The reaction 1/2 Cl2(g) → Cl(surface) on initially bare 4H-SiC(11-20), after adsorbing 14.9 Cl per nm² (1.07 nm² cell) was studied in r2SCAN+rVV10 (remark: this method missed its lab check on metals; a rebuilt layer, which a real surface needn't reach), where its mean ΔE_rxn from zero up to this coverage equals -1.93 eV and its avg. reaction energy, initial coverage 11.2 nm⁻², final coverage as stated equals -1.64 eV.

Within RPBE//r2SCAN+rVV10, the reaction H(g) → H(surface) on initially clean Nb(110) after adsorption of 4.3 H atoms per nm² (0.92 nm² cell) (remark: r2SCAN+rVV10 missed its lab check) is found to have a mean ΔE_rxn from zero up to this coverage of -3.12 eV.

Within r2SCAN+rVV10, the reaction H(surface) + 1/2 Cl2(g) → Cl(surface) + 1/2 H2(g) on diamond(100)-(2×1), with one H on each dimer atom, after replacing 4.0 H per nm² by Cl (1.01 nm² cell) (remark: this method missed its lab check on metals) is found to have a mean ΔE_rxn from zero up to this coverage of -0.35 eV.

Within rev-vdW-DF2//r2SCAN+rVV10, the reaction N(surface) + 3 HBr(g) → 3 Br(surface) + NH3(g) on initially bare GaN(10-10), after replacing 2.0 N per nm² by 3 Br each (0.99 nm² cell) (remark: not checked against measurements) is found to have a mean ΔE_rxn from zero up to this coverage of -4.12 eV and an avg. reaction energy, initial coverage 1.0 nm⁻², final coverage as stated of -3.97 eV.

Within rev-vdW-DF2//r2SCAN+rVV10, the reaction H(surface) + 1/2 I2(g) → I(surface) + 1/2 H2(g) on partially I-substituted Si(110):H (one H per top Si atom, 4.8 H nm⁻² exchanged for I) (1.25 nm² cell) (remark: r2SCAN+rVV10 missed its lab check on metals) is found to have a mean ΔE_rxn from zero up to this coverage of -0.77 eV.

Within RPBE//r2SCAN+rVV10, the reaction N(g) → N(surface) on clean InP(110) surface after uptake of 4.1 N atoms/nm² (1.47 nm² cell) (remark: r2SCAN+rVV10 missed its lab check on metals; a rebuilt layer, which a real surface needn't reach) is found to have a mean ΔE_rxn from zero up to this coverage of -4.54 eV.

Within RPBE//r2SCAN+rVV10, the reaction O(surface) + H2S(g) → S(surface) + H2O(g) on initially bare bixbyite Y2O3(111), after replacing 6.2 O per nm² by S (1.94 nm² cell) (remark: not checked against measurements; a rebuilt layer, which a real surface needn't reach) is found to have a mean ΔE_rxn from zero up to this coverage of 0.16 eV and an avg. reaction energy, initial coverage 4.6 nm⁻², final coverage as stated of 0.28 eV.

The reaction H(surface) + 1/2 F2(g) → F(surface) + 1/2 H2(g) on Ge(100)-(2×1):H (one H on each dimer atom) with 6.3 H per nm² replaced by F (1.28 nm² cell) was studied in RPBE//r2SCAN+rVV10 (remark: r2SCAN+rVV10 missed its lab check on metals), where its mean ΔE_rxn from zero up to this coverage equals -2.90 eV.

Within HSE06//r2SCAN+rVV10, the reaction OH(surface) + 1/2 Br2(g) → Br(surface) + 1/2 O2(g) + 1/2 H2(g) on hydroxylated monoclinic ZrO2(001) surface bearing 7.5 bridging OH/nm², after 1.9 OH/nm² were substituted by Br (1.07 nm² cell) (remark: not checked against measurements) is found to have a mean ΔE_rxn from zero up to this coverage of 2.04 eV.

The reaction 1/2 S2(g) → S(surface) on initially bare Mo(211), after adsorbing 2.1 S per nm² (0.97 nm² cell) was studied in r2SCAN+rVV10 (remark: this method missed its lab check; r2SCAN+rVV10's magnetism here may be an artefact), where its mean ΔE_rxn from zero up to this coverage equals -3.80 eV and its avg. reaction energy, initial coverage 1.0 nm⁻², final coverage as stated equals -3.88 eV.

The reaction N(surface) + 3/2 F2(g) → 3 F(surface) + 1/2 N2(g) on AlN(0001), with three F for every four top Al atoms, after replacing 4.0 N per nm² by 3 F each (1.00 nm² cell) was studied in r2SCAN+rVV10 (remark: not checked against measurements; a rebuilt layer, which a real surface needn't reach; the polar slab has an unscreened field), where its mean ΔE_rxn from zero up to this coverage equals -12.15 eV.

Within RPBE//r2SCAN+rVV10, the reaction OH(surface) + HCl(g) → Cl(surface) + H2O(g) on rearranged form of hydroxylated tetragonal SrTiO3(001), SrO-ended, with OH that bridge two Sr and lattice OH, after replacing 6.6 OH per nm² by Cl (1.21 nm² cell) (remark: not checked against measurements; a rebuilt layer, which a real surface needn't reach) is found to have a mean ΔE_rxn from zero up to this coverage of -0.78 eV and an avg. reaction energy, initial coverage 5.0 nm⁻², final coverage as stated of -0.55 eV.

The reaction O(surface) + F2(g) → 2 F(surface) + 1/2 O2(g) on rearranged form of fluorinated α-Al2O3(1-102), with terminal F and bridging F, after replacing 1.6 O per nm² by 2 F each (1.22 nm² cell) was studied in HSE06//r2SCAN+rVV10 (remark: not checked against measurements; a rebuilt layer, which a real surface needn't reach), where its mean ΔE_rxn from zero up to this coverage equals -4.80 eV.

The reaction HF(g) → F(surface) + 1/2 H2(g) on initially bare Rh(100), after adsorbing 10.5 F per nm² (1.15 nm² cell) was studied in rev-vdW-DF2//r2SCAN+rVV10 (remark: r2SCAN+rVV10 missed its lab check), where its mean ΔE_rxn from zero up to this coverage equals 0.07 eV.

The reaction F(g) → F(surface) on rearranged form of bare C54-TiSi2(001), after adsorbing 5.1 F per nm² (1.57 nm² cell) was studied in rev-vdW-DF2//r2SCAN+rVV10 (remark: not checked against measurements; a rebuilt layer, which a real surface needn't reach), where its mean ΔE_rxn from zero up to this coverage equals -5.62 eV.

The reaction HCl(g) → Cl(surface) + 1/2 H2(g) on reconstruction of the clean β-phase Si3N4 (0001) face, decorated with 4.0 chlorine adatoms per nm² (1.50 nm² cell) was studied in HSE06//r2SCAN+rVV10 (remark: not checked against measurements; a rebuilt layer, which a real surface needn't reach; its edge-sharing tetrahedra may be unusually reactive), where its mean ΔE_rxn from zero up to this coverage equals -1.27 eV.

Within rev-vdW-DF2//r2SCAN+rVV10, the reaction H2S(g) → S(surface) + H2(g) on initially clean Ag(111) after adsorption of 13.9 S atoms per nm² (0.86 nm² cell) (remark: r2SCAN+rVV10 missed its lab check; a rebuilt layer, which a real surface needn't reach) is found to have a mean ΔE_rxn from zero up to this coverage of -0.19 eV.

The reaction OH(surface) + 1/2 Br2(g) → Br(surface) + 1/2 O2(g) + 1/2 H2(g) on rearranged form of hydroxylated hexagonal La2O3(0001), with OH, after replacing 5.0 OH per nm² by Br (1.20 nm² cell) was studied in rev-vdW-DF2//r2SCAN+rVV10 (remark: not checked against measurements; a rebuilt layer, which a real surface needn't reach), where its mean ΔE_rxn from zero up to this coverage equals 1.06 eV.

Within r2SCAN+rVV10, the reaction O(g) → O(surface) on (010)-oriented NiSi (Pnma axes, b shortest) with 7.1 oxygen atoms per square nanometer adsorbed on its previously bare surface (1.13 nm² cell) (remark: not checked against measurements; a rebuilt layer, which a real surface needn't reach; the starting surface has a lower form) is found to have a mean ΔE_rxn from zero up to this coverage of -6.87 eV.

The reaction 1/2 I2(g) → I(surface) on clean ZrN(100) surface after uptake of 7.2 I atoms/nm² (0.84 nm² cell) was studied in rev-vdW-DF2//r2SCAN+rVV10 (remark: not checked against measurements), where its mean ΔE_rxn from zero up to this coverage equals -1.80 eV and its avg. reaction energy, initial coverage 4.8 nm⁻², final coverage as stated equals -1.06 eV.

Within r2SCAN+rVV10, the reaction O(surface) + Cl2(g) → 2 Cl(surface) + 1/2 O2(g) on SiO2(0001) α-quartz slab, initially clean with siloxane termination, following replacement of oxygen by chlorine (1.4 O nm⁻², 2 Cl for each) (1.44 nm² cell) (remark: not checked against measurements; a rebuilt layer, which a real surface needn't reach) is found to have a mean ΔE_rxn from zero up to this coverage of 0.67 eV.

Within RPA@PBEsol//r2SCAN+rVV10, the reaction O(surface) + 2 HF(g) → 2 F(surface) + H2O(g) on initially bare α-MoO3(010), after replacing 3.1 O per nm² by 2 F each (1.29 nm² cell) (remark: not checked against measurements; the slab may be too thin) is found to have a mean ΔE_rxn from zero up to this coverage of -0.02 eV.

Within RPBE//r2SCAN+rVV10, the reaction HCl(g) → Cl(surface) + 1/2 H2(g) on initially bare GaAs(110), after adsorbing 11.8 Cl per nm² (1.35 nm² cell) (remark: r2SCAN+rVV10 missed its lab check on metals; a rebuilt layer, which a real surface needn't reach) is found to have a mean ΔE_rxn from zero up to this coverage of -0.38 eV.

Within r2SCAN+rVV10, the reaction HI(g) → I(surface) + 1/2 H2(g) on initially clean Au(100) after adsorption of 3.0 I atoms per nm² (1.34 nm² cell) (remark: this method missed its lab check) is found to have a mean ΔE_rxn from zero up to this coverage of -1.50 eV.

The reaction 1/2 I2(g) → I(surface) on initially bare W(110), after adsorbing 10.6 I per nm² (0.85 nm² cell) was studied in r2SCAN+rVV10 (remark: this method missed its lab check; a rebuilt layer, which a real surface needn't reach), where its mean ΔE_rxn from zero up to this coverage equals -1.46 eV and its avg. reaction energy, initial coverage 7.1 nm⁻², final coverage as stated equals 0.23 eV.